DFT results

Compound; System; Method; Remark; Result
Si(110) with adsorbed H covering the rest of the surface; band of the bend of H bonded to two Si (one mode per cell) at the reacting site after the step SiH2CH3* → SiH* + CH4(g) (at two bonded surface atoms (Si-SiH2CH3 and Si-H)), computational cell 1.3 nm² in area; rev-vdW-DF2; "not checked against measurements; the product may have lower forms"; I_IR per cell (E ⊥ surface) 1.5 km/mol
OH-terminated amorphous InGaZnO4 (6.9 OH nm⁻²); "band of the Ga-O stretch of OH bonded to Ga (one mode per cell) at the reacting site before the step O-H* + O-Si(SiCl3)Cl2* → (O)2Si(SiCl3)Cl* + HCl (earlier: Si2Cl6 binds at O-H and loses Cl as HCl; SiCl3 = trichlorosilyl), computational cell 1.2 nm² in area"; GGA-PBEsol; "not checked against measurements; one small patch, and a learned potential made the glass"; I_IR per cell (E ⊥ surface) 4.8 km/mol
clean (111) surface of iridium; "band of the rock of CH3 bonded to Si (the 3rd highest in wavenumber of 3 such; one mode per cell) at the reacting site before the step SiMe3* → SiMe2* + Me* (earlier: SiMe3(NMe2) dissociates at its bond to NMe2), computational cell 1.0 nm² in area"; r2SCAN+rVV10; not checked against measurements; I_IR per cell (E ⊥ surface) 0.0 km/mol
low-cristobalite SiO2(101) (single-silanol coverage: 4.9 nm⁻²); band of the O-H stretch of weakly hydrogen-bonded OH bonded to Si and Y (one mode per cell) at the reacting site after the step Y-O-H* + HfCl4 → Y-O-HfCl3* + HCl (earlier: YCp3 binds at O-H and loses Cp as CpH, then H2O replaces the grafted group's Cp with OH, releasing CpH (twice)), computational cell 1.6 nm² in area; rev-vdW-DF2; "not checked against measurements; one OH had gained or lost an atom beforehand, which the equation doesn't show; the product may have lower forms"; I_IR per cell (E ⊥ surface) 220 km/mol
Ru(0001) with 0.25 ML of O in hcp hollows, (2×2); "band of the Ru-O stretch of O bonded to three Ru and Ti (the higher in wavenumber of 2 such; one mode per cell) at the reacting site after the step Ti(NMe2)4 → Ti(NMe2)3* + NMe2*, computational cell 1.0 nm² in area"; GGA-PBEsol; "not checked against measurements; the product may have lower forms"; I_IR per cell (E ⊥ surface) 0.1 km/mol
β-Si3N4(0001) functionalized with NH2 at 6.0/nm² and NH at 6.0/nm²; band of the rock of NH2 bonded to Si (2 modes per cell) at the reacting site after the step N-H* + Si(nPr)(OMe)3 → N-Si(nPr)(OMe)2* + MeOH, computational cell 1.5 nm² in area; GGA-PBEsol; "not checked against measurements; the product may have lower forms; rough, from few k-points"; per-cell infrared absorption intensity summed over x and y in the surface plane 230 km/mol
clean (110) surface of molybdenum; "band of the rock of CH3 bonded to Mo and Si (the 3rd highest in wavenumber of 3 such; one mode per cell) at the reacting site before the step Cl* + SiMe3* → SiMe3Cl (earlier: SiMe3Cl dissociates at its bond to Cl), computational cell 1.1 nm² in area"; rev-vdW-DF2; not checked against measurements; I_IR per cell (E ⊥ surface) 0.0 km/mol
bare germanium (001) surface with a 2×1 reconstruction; band of the symmetric B-H stretch of BH2 bonded to two Ge (one mode per cell) at the reacting site after the step BH3(g) → BH2* + H* (at the two atoms of one dimer (bare Ge and bare Ge)), computational cell 2.6 nm² in area; GGA-PBEsol; "not checked against measurements; other bonds also changed, which the equation doesn't show; the product may have lower forms"; I_IR per cell (E ⊥ surface) 12 km/mol